Simulation summary

When In on Ga's site next to a vacancy of Ga in β-Ga2O3 (C2/m) (charge -2, spin 1/2, on the Ga site with 4 O at a mean 1.84 Å and the Ga site with 6 O at a mean 2.00 Å, about Cs symmetry) is calculated with DFT-HSE06, the net spin on all the Ga atoms is -0.02 electrons, the net spin on all the In atoms is 0.00 electrons and the net spin on all the O atoms is 1.02 electrons. We ran DD-r2SCAN on Be on Al's site in alpha-Al2O3 (R-3c) (net spin 1 μB at charge 0 and 0 μB at charge -1) (remark: such values missed their lab check) and found that its emission width at 0 K (electron capture at charge 0) is 0.83 eV. When the reaction Ge-Se + HCl → Ge-Cl + H-Se of one molecule with one Ge-Se bond in amorphous GeSe2 (at one 2.35 Å bond picked as typical, with the attacked Ge bonded to 4 Se, and the leaving Se to 2 Ge at an angle of 107° to the bond) is calculated with PBE0-D3(BJ) on r2SCAN+rVV10 geometries (remark: a learned potential made the glass; the highest of 2 saddles), the calculated gap of the cell at Γ (at the transition state) is 2.20 eV. When Al(Me-amd)(C2H5) adsorbed on Al/Cu-terminated η2-CuAl(001) (axes b < c < a) (Me-amd: N,N'-dimethylacetamidinate) is calculated with rev-vdW-DF2, the shortest bond from adsorbate Al to surface Cu is 2.41 Å, the shortest bond from adsorbate Al to surface Al is 2.88 Å, the shortest bond from adsorbate N to surface Al is 1.99 Å, the shortest bond from adsorbate C to surface Al is 2.08 Å, the longest Al-C bond length within the adsorbate is 2.52 Å and the longest C-C bond length within the adsorbate is 1.54 Å. When the band of the rock of CH3 bonded to Si (mixed with the antisymmetric Si-C stretch of CH3 bonded to Si; the 3rd highest in wavenumber of 3 such; 2 modes per cell) at the reacting site after the step SiMe3(NMe2) → SiMe3* + NMe2* on clean Au(111) surface (A_cell = 1.2 nm²) is calculated with rev-vdW-DF2 (remark: such values missed their lab check in r2SCAN+rVV10; the real surface's full reconstruction is left out; the product may have lower forms), the harmonic wavenumber (intensity-weighted mean) is 664 cm-1. We ran DFT-r2SCAN on a Rh atom occupying a Hf lattice site (Rh(Hf)) in ordered Hf0.5Zr0.5O2 (Pc) (overall spin moment 1 μB when the defect charge is -2, 0 μB when it is -3, metastable arrangement when it is -3) (remark: a lower electronic state was found; such barriers missed their lab check, and real ones can be far lower) and found that its classical capture barrier from the configuration-coordinate curves (electron capture at charge -2) is 0.06 eV and its Marcus capture barrier (electron capture at charge -2) is 0.04 eV. We ran LDA on PBEsol geometries on the amorphous phase of Ti54Si36C10 (from a melt-quench simulation) (remark: some light atoms bonded to each other; a learned potential made the glass) and found that its density of states at the Fermi level is 0.70 states/(eV atom). When a single cobalt adatom on Ta(110) whose surface layer is a quarter Ir is calculated with transition-state theory on r2SCAN+rVV10 (remark: not checked against measurements; the added element's arrangement is assumed; the prefactor is assumed, and may be tenfold off), the rate per path of exchange with a surface atom (25 °C) is 6.2e-05 s⁻¹, the rate per path of exchange with a surface atom (100 °C) is 0.15 s⁻¹, the rate per path of exchange with a surface atom (250 °C) is 1100 s⁻¹ and the rate per path of exchange with a surface atom (400 °C) is 160000 s⁻¹. When a free-standing (110) slab of tetragonal (P42/nmc) HfO2 with 6 cation layers (indexed with a = 3.6 Å, b = 3.6 Å, c = 5.2 Å, coverage of 2 NH3 per 26 Å² on each surface) is calculated with HSE06 on r2SCAN+rVV10 geometries (remark: not checked against measurements; it may have no barrier to the lower form; only metastable), the surface energy (mean of both faces, relative to the crystal and free NH3 at 0 K) is 1.06 J/m2 and the energy relative to the bulk monoclinic (P21/c) phase and free NH3 at 0 K is 441.9 meV per cation. We ran HSE06 on r2SCAN+rVV10 geometries on polar orthorhombic (Pca21) HfO2 with Y on 6.25% of the cation sites and compensating vacancies on 1.56% of the O sites ((001) film at -3% biaxial strain, one quasi-random Hf30Y2O63 cell, uniform polarization reversal with the polar and spacer layers swapping roles) and found that its calculated band gap (at the transition state) is 5.30 eV. When an ordered monolayer of the alkyne C8H6 (R-C≡CH → RCC* + ½ H2, R = phenyl) on bare Ir(111) surface (5.24 molecules/nm², 2 per cell) is calculated with rev-vdW-DF2 (remark: this kind of calculation missed its lab check; such changes were mostly too negative), the change in work function on coating is -2.56 eV. We ran PBE0-D3(BJ)//ωB97X-D3(BJ) on gaseous Mn(NH2)(CO)3 (name: amidotricarbonylmanganese) (remark: not checked against measurements; the double hybrid and the other functionals disagree) and found that its adiabatic electron affinity is 1.70 eV and its anion vertical detachment energy is 2.05 eV. We ran DFT-HSE06 on Cd on In's site next to P on In's site in zinc-blende InP (F-43m) (in its lowest form at each charge) (remark: a charge isn't stable at this strain) and found that its change in formation energy at a hydrostatic volume change of +1.5% (charge -1, Fermi level at the valence band top) is 74 meV and its change in formation energy at +2% biaxial strain in the (001) plane in the most favourable orientation (charge -1, Fermi level at the valence band top) is -57 meV. When an In atom (neighbours O at 2.08, 2.11, 2.17, 2.28, 2.31 and 2.44 Å; nearest metal Zn at 3.14 Å) in amorphous InGaZnO_x (In/Ga/Zn molar ratio 1/4/1) (undefected host, quenched structure no. 7) is calculated with HSE06 ΔSCF on r2SCAN geometries (remark: not checked against measurements; a learned potential made the glass), the core-level In 3d binding-energy shift (relative to its element's mean in the defect-free film) is 0.08 eV. We ran r2SCAN+rVV10 on Al/Al(111), single adatom at an A-type step with alternating Al and Zn edge atoms (remark: this method missed its lab check on barriers; the adatom is metastable, as it's lower once it enters or rearranges the surface; the added element's arrangement is assumed) and found that its hopping barrier on the upper terrace is 0.030 eV, its hopping barrier along the step's foot is 0.467 eV, its barrier for descending the step by exchange, from its upper edge is 0.000 eV and its Ehrlich-Schwoebel barrier by exchange (descent saddle less terrace saddle) is 0.011 eV. We ran B3LYP-D4/C-PCM with 12 explicit outer waters on [Au(C2H3O2)2(H2O)2]⁺ in aqueous solution (square planar, singlet, ligand bound by 2 carboxyl O; ligand, in any protonation state: acetate) and found that its mean bond length from Au to the ligand's carboxyl O is 2.013 Å, its mean bond length from Au to water is 2.016 Å, its number of hydrogen bonds donated to the outer waters is 2 and its number of hydrogen bonds accepted from the outer waters is 3. When F-43m 3C-SiC with 1.56% Ti occupancy of the Si site (7.6×10²⁰ cm⁻³) (periodic dopants in charge state q = 0, undoped lattice parameters from r2SCAN, w/o SOC) is calculated with DFT-r2SCAN (remark: not checked against measurements), the band velocity relative to the undoped band's (corrected for the array's band folding, conduction band, at the level that one electron per dopant would reach) is 0.94, the spectral weight kept by the unfolded band (conduction band, at the level that one electron per dopant would reach) is 93 %, the share of the band on Ti (conduction band, at the level that one electron per dopant would reach) is 7.2 % and the share of the band on the replaced atom before doping (conduction band, at the level that one electron per dopant would reach) is 1.1 %. We ran transition-state theory with Eckart tunneling on ωB97M-V//ωB97X-D3(BJ) on the gas-phase protolysis AlH(CH3)2 + CH3CH2OH → Al(CH3CH2O)(CH3)2 + H2 (remark: this method missed its lab check on rates; overstated, as the saddle lies below the reactants) and found that its log10 of the rate constant in cm³ molecule⁻¹ s⁻¹ (100 °C, high-pressure limit) is -10.5, its log10 of the rate constant in cm³ molecule⁻¹ s⁻¹ (200 °C, high-pressure limit) is -11.4, its log10 of the rate constant in cm³ molecule⁻¹ s⁻¹ (300 °C, high-pressure limit) is -11.9 and its log10 of the rate constant in cm³ molecule⁻¹ s⁻¹ (400 °C, high-pressure limit) is -12.3. When an O atom (bonded to 2 In and 1 Ga at 1.81 to 2.10 Å) in amorphous InGaO_x (In/Ga = 1/1) (undefected host, quenched structure no. 7) is calculated with DFT-r2SCAN (remark: such values missed their lab check; a learned potential made the glass), the quadrupole coupling C_Q of ¹⁷O is 4.94 MHz and the field-gradient asymmetry η is 0.51. When an adsorbed antimony cluster of 5 atoms on clean MgO(100) (lowest-energy geometry found, no chemical reaction with the support) is calculated with rev-vdW-DF2 (remark: the same calculation in r2SCAN+rVV10 missed its lab check), the binding energy per atom against isolated adatoms (positive if bound) is 1.72 eV, the energy to detach one atom as an isolated adatom is 1.11 eV, the binding energy per atom against free atoms (positive if bound) is 2.42 eV and the energy to split into adsorbed clusters of 3 and 2 atoms is 1.55 eV. When the TaSi2(10-12) slab with one Pd atom substituted at the Ta site 4.2 Å below its Si-terminated surface is calculated with r2SCAN+rVV10 on rescaled rev-vdW-DF2 geometries (remark: the same calculation in rev-vdW-DF2 missed its lab check on pure metals), the substitution energy (Pd taken from solid Pd, Ta returned to solid Ta) is 2.09 eV. When the ligand transfer F* + AlCl(CH3)2 → Cl* + AlF(CH3)2, which hands Cl to the added Zn atom (originally bonded to 5 F) on ZnF2(110) + 1 ZnF2 unit (A = 1.65 nm² per surface cell) is calculated with RPBE//r2SCAN+rVV10 (remark: not checked against measurements), the adsorption energy before reaction (negative if bound) is -1.27 eV, the reaction energy (from the separated reactants to the adsorbed products, before desorption) is -1.64 eV and the reaction energy (from the separated reactants to the separated products, in the surface's lowest form found) is -0.54 eV. We ran DFT-r2SCAN on an O atom (bonded to 1 In, 1 Ga and 2 Zn; 2.87 Å from the defect) at interstitial H (charge -1; as a hydroxyl; nearest metals Zn at 2.4 Å, Ga at 2.4 Å, In at 2.6 Å, In at 2.8 Å and Zn at 3.0 Å) in amorphous InGaZnO_x (In/Ga/Zn molar ratio 2/1/3) (remark: such values missed their lab check; a learned potential made the glass; metals trap two of the electrons, and in HSE06 such forms are almost never as stable as charge +1) and found that its quadrupole coupling C_Q of ¹⁷O is -3.40 MHz and its field-gradient asymmetry η is 0.42. When a Si dangling bond (backed by three C) with N in place of the Si near the interface of SiO2 on the polar faces of 4H-SiC (model 3) (d = 0.7 Å into 4H-SiC, interface 1: SiO2/Si-face 4H-SiC(0001)) is calculated with DFT-HSE06 (remark: one site in one model; one charge is only metastable; this method missed its lab check), the transition level above valence band of 4H-SiC (0/-1) is 3.22 eV and the transition level above valence band of 4H-SiC (-1/-2) is 3.46 eV. We ran HSE06 ΔSCF on r2SCAN+rVV10 geometries on a surface In atom (bonded to 3 As, and to C of the adsorbate; 0.1 Å below the adsorbate-free surface's top heavy atom) beside the adsorbed product of the step AlMe3 → AlMe2* + Me* on bare InAs(110) (coverage 0.64 per nm²) (remark: its lab check passed, but had no case like this; its calibration, in a metal, may not carry over; the product may have lower forms) and found that its core-level In 3d5/2 binding energy (from the vacuum level of the adsorbate-free surface, calibrated to one measured line) is 448.72 eV. We ran HSE06 on r2SCAN geometries on an In atom (bonded to 6 O; 3.92 Å from the defect) at an O vacancy holding one H (charge +1; as H on metal; the missing O was bonded to 3 In and 1 Zn; nearest metals In at 2.1 Å, Zn at 2.4 Å, In at 2.6 Å, In at 2.7 Å and In at 3.0 Å) in amorphous In-Zn oxide (In:Zn = 2:1) (remark: such values missed their lab check, which had only other elements; a learned potential made the glass; includes a lasting rearrangement of the glass) and found that its quadrupole coupling C_Q of ¹¹⁵In is -162 MHz. We ran DFT-HSE06 on the Ta-O pair (Ta(W)–O(Se)) in 2H-tungsten diselenide (2H polytype, at the measured lattice, charge -1, Cs symmetry, local vibrational mode: the 3rd highest of 4) and found that its harmonic wavenumber is 492 cm-1. When Cu on B's site in cubic BAs (F-43m) (net spin 2 μB at charge 0 and 1 μB at charge -1) is calculated with DFT-r2SCAN (remark: the spin is unsure; such values missed their lab check), the emission width at 0 K (electron capture at charge 0) is 0.09 eV and the emission width at 0 K (hole capture at charge -1) is 0.07 eV. When the H-vacancy pair (H(i)–V(In)) in monoclinic IGZO (P2/m) (ordered-cation cell, In site, coordination number 6 (O), d_avg = 2.19 Å, M = 1 μB (q = +1), M = 0 μB (q = 0)) is calculated with DD-r2SCAN (remark: one charge is never the lowest (negative U)), the transition level above valence band (+1/0) is 2.03 eV and the transition level below conduction band (+1/0) is 2.05 eV. We ran r2SCAN+rVV10 on a P-3m1 hexagonal La2O3 (0001) film, free-standing, 6 cation layers (Miller indices w.r.t. a = 3.9, b = 3.9, c = 6.1 Å, 2 by 2 supercell, clean, 1 Lu_La per 53 Å², dopants in the middle of the film) (remark: not checked against measurements) and found that its mean change on doping in the bond vectors of cation layer 1 (counted from the surface, mean of both faces) is 0.04 Å, its mean change on doping in the bond vectors of cation layer 2 (counted from the surface, mean of both faces) is 0.04 Å and its mean change on doping in the bond vectors of cation layer 3 (counted from the surface, mean of both faces) is 0.11 Å. We ran r2SCAN ΔSCF on r2SCAN+rVV10 geometries on a Hf atom (in C6H18HfN3; bonded to 3 N, and to 3 O of the surface) of the adsorbed product of the step O-H* + Hf(NMe2)4 → O-Hf(NMe2)3* + HNMe2 on hydroxylated monoclinic ZrO2(001), with 7.5 bridging OH per nm² (coverage 0.93 per nm²) (remark: its lab check passed, but had no case like this; its calibration, in a metal, may not carry over; the product may have lower forms; less sure for a transition metal in a compound) and found that its core-level Hf 4f7/2 binding energy (from the vacuum level of the adsorbate-free surface, calibrated to one measured line) is 20.42 eV. We ran DFT-HSE06 on N on O's site next to Si on La's site in hexagonal La2O3 (P-3m1) (charge +3, spin 1/2, on the O site with 4 La at a mean 2.39 Å, about C1 symmetry, nucleus: O with 1 Si at 1.64 Å and 3 La at 2.43 to 2.59 Å, 2.75 Å from the atom with the most spin) and found that its principal ¹⁷O hyperfine value (smallest in size) is -1.23 MHz, its principal ¹⁷O hyperfine value (middle in size) is -1.45 MHz, its principal ¹⁷O hyperfine value (largest in size) is -9.66 MHz and its core-polarization part of the isotropic ¹⁷O hyperfine coupling is 1.98 MHz.